Computed values

## diamond-cubic germanium in Fd-3m, Y_Ge, defect charge -1, Y relaxes away from the ideal site
GGA-PBEsol results
remark: from a small supercell, whose images affect the defect strongly; the host's gap nearly or wholly closes in this functional; rough, as an atom is too loosely held to be harmonic; rough, as it relaxed to another structure than r2SCAN's; that move may be an artifact of one k-point; rough, as its distortion may be an artifact of one k-point
stretching constant k(Y–Ge) for the nearest Ge among atoms neighboring Y or its starting site: 5.2 eV/Å²
spring constant for stretching between yttrium and the 2nd closest germanium atom adjacent to it or to its initial position: 5.0 eV/Å²
longitudinal spring constant between yttrium and its 3rd nearest germanium atom among the neighbors of its relaxed and initial positions: 3.0 eV/Å²
Y–Ge bond-stretching force constant (4th closest Ge atom among the neighbours of Y and of its original site): 3.6 eV/Å²
Y–Ge bond-stretching force constant (5th closest Ge atom among the neighbours of Y and of its original site): 1.9 eV/Å²
Y–Ge bond-stretching force constant (6th closest Ge atom among the neighbours of Y and of its original site): 0.8 eV/Å²